First-principles data

With HSE06, we obtain for Li on the Zn site in ZnBa2N2 in I4/mmm an acceptor level (1-/0) above Ev of 0.37 eV and an acceptor level (1-/0) below Ec of 0.91 eV. With r2SCAN with HSE06 band edges, we obtain for Al on Ge's site in BaGa2Ge2O8 in P21/c (site 4e at 0.06 0.08 0.74) (remark: further charges may be stable) an acceptor level (1-/0) above Ev of 2.13 eV and an acceptor level (1-/0) below Ec of 3.19 eV. With HSE06, we obtain for Si on the vanadium site in VCa2O4Cl in Pbcm (remark: further charges may be stable) an acceptor level (1-/0) above Ev of 0.71 eV and an acceptor level (1-/0) below Ec of 4.22 eV. Calculations on a pair made of the N vacancy and In on the Ga site in GaN with r2SCAN yield a triple donor level (2+/3+) above Ev of -0.54 eV, a double donor level (1+/2+) above Ev of -0.44 eV and a donor level (0/1+) above Ev of 2.38 eV.